Simulation summary

Within PBE+D3(BJ), In6Ga6P9Sb2As in Pm, No. 6 (remark: doubtful: it includes the strain energy of another functional's geometry) is found to have a ΔH_mix relative to In2Ga2P3As (Pmm2) and In2Ga2P3Sb (Pmm2) of 2.339 meV per atom.